Computed values

formula, symmetry, system, functional, remark, result
MnFeInGa, "Pmmm, no. 47", (010) in-plane biaxial strain of -2%, PBEsol, -, "average DOS within approximately ±0.2 eV of the Fermi level 0.681 states/eV per atom; average Fermi velocity 3.610 10⁵ m/s; electron spin polarization in an energy window around EF -49.11 %; maximum local spin moment 2.782 μB; energy relative to the unstrained structure 8.546 meV/atom; average in-plane normal stress (+ tensile, − compressive) -5.296 GPa"
Nb2Ag, I4/mcm, -, PBEsol, "doubtful: the average over energy may be far from the value at the Fermi level itself, and can even change the other way", average DOS within approximately ±0.2 eV of the Fermi level 1.120 states/eV per atom
LuScAsTe, "R3m, no. 160", -, OFR2, -, average DOS within approximately ±0.2 eV of the Fermi level 0.491 states/eV per atom; average Fermi velocity 3.841 10⁵ m/s
CoAsS, "Pmn2_1, no. 31", +3.6% [010]/[001] shear strain, PBEsol, -, average DOS within approximately ±0.2 eV of the Fermi level 0.090 states/eV per atom; energy relative to the unstrained structure 7.846 meV/atom; stress in shear 4.886 GPa